{"compound": "rhombohedral ordered Mg0.8Zn0.2Se0.2S0.8", "space_group": "R3m, rhombohedral", "method": "HSE06 hybrid DFT", "magnetic moment [μB per atom]": 0.0}
{"compound": "triclinic Sc10O6Se9", "space_group": "P-1, triclinic", "method": "r2SCAN+rVV10", "magnetic moment [μB per atom]": 0.0}
{"compound": "ScGa2RhO6", "space_group": "P-1", "method": "r2SCAN meta-GGA", "magnetic moment [μB per atom]": 0.0}
{"compound": "monoclinic AlScLa2O6", "space_group": "P21/c, monoclinic", "method": "r2SCAN meta-GGA", "magnetic moment [μB per atom]": 0.0}
{"compound": "rhombohedral Nb2Zr3Ca5C4O6", "space_group": "R-3m, rhombohedral", "method": "r2SCAN meta-GGA", "magnetic moment [μB per atom]": 0.0}
{"compound": "spinel WNa2O4", "method": "r2SCAN+rVV10", "magnetic moment [μB per atom]": 0.0}
{"compound": "rhombohedral TiBaF6", "space_group": "R-3m, rhombohedral", "method": "r2SCAN+rVV10", "magnetic moment [μB per atom]": 0.0}
{"compound": "tetragonal Pd4Ir2Ge", "space_group": "P4/mmm, tetragonal", "method": "r2SCAN meta-GGA", "remark": "the magnetic order is undecided", "magnetic moment [μB per atom]": 0.0}